Computed values

* TlNO3-III (Pnma, No. 62): r²SCAN electron effective mass 3.40 m0
* Sr5Ga2P6 (Pbam): r²SCAN+rVV10 electron effective mass 0.39 m0
* monoclinic RbCrV2O7 (rubidium chromium vanadium oxide) (P2/c, No. 13): r²SCAN+U electron effective mass 7.40 m0
* K4Na2Si6O15 (C2/c): r²SCAN electron effective mass 0.52 m0
* trigonal NaInUCl6 (sodium indium uranium chloride) (P-31c, No. 163): r²SCAN+U electron effective mass 28.00 m0
* monoclinic FePaV2O8 (iron protactinium vanadium oxide) (Cm, No. 8): r²SCAN+U electron effective mass 6.30 m0
* triclinic C18H10F2N2O4 (P-1, No. 2): r²SCAN+rVV10 electron effective mass 8.60 m0
* triclinic MnC6O6N2H6S2F6 (P-1, No. 2): r²SCAN+U+rVV10 electron effective mass 7.60 m0
* orthorhombic CsP7 (cesium phosphide) (Pbcm, No. 57): r²SCAN+rVV10 electron effective mass 2.10 m0
* orthorhombic CeScS3 (cerium scandium sulfide) (Pnma, No. 62): r²SCAN electron effective mass 18.00 m0
* NaLiGe2Cl6 (R3): r²SCAN+rVV10 electron effective mass 1.30 m0
* monoclinic LiCa2Fe2N3 (lithium calcium iron nitride) (C2/c, No. 15): r²SCAN electron effective mass 1.30 m0